First-principles data

formula & space group & system & theory & result \\
\hline
BaSeWO6 & P3 & - & DFT (PBEsol) & wavenumber of the lowest-lying optical phonon at the Brillouin zone centre (negative if imaginary) 71.59 cm⁻¹; mean high-frequency relative permittivity 3.909; polarization-averaged long-wavelength refractive index 1.977; linear birefringence (e-ray index minus o-ray index) -0.333 \\
Zr-Nb-Ir compound Zr₂NbIr₂ & Immm & - & hybrid DFT (HSE06) & wavenumber of the lowest-lying optical phonon at the Brillouin zone centre (negative if imaginary) 67.05 cm⁻¹ \\
Al₄Te₃SeAt₄ & P1 & at a pressure of 1 GPa & HSE06+D3 & wavenumber of the lowest-lying optical phonon at the Brillouin zone centre (negative if imaginary) 23.81 cm⁻¹ \\
lead silicide (PbSi₃) & P6̄m2 & - & hybrid DFT (HSE06) & wavenumber of the lowest-lying optical phonon at the Brillouin zone centre (negative if imaginary) 36.26 cm⁻¹ \\